compound, system, method, shortest adsorbate-to-substrate C–Rh bond distance [Å], maximum Rh–C bond distance in the adsorbate [Å], maximum C-C bond length within the adsorbate [Å]
H-precovered Rh(111) (12.7 H per nm²) with adsorbed Rh(CH2CHCH2)3, in-plane cell area 1.57 nm², rev-vdW-DF2, 2.21, 2.48, 1.45